Calculated properties

With PBE0-D3(BJ), we obtain for the gas-phase reaction TiF2Cl2 → TiF2Cl + Cl a r(Ti-Cl), leaving ligand, reactant geometry of 2.172 Å, a total Mayer-Wiberg bond order to the leaving ligand of 1.05, a relaxed stretching force constant of the bond being broken of 269 N/m, a q_Bader(LG), reactant (LG = leaving group) of -0.53 e and an unrelaxed electronic dissociation energy of 420 kJ mol⁻¹.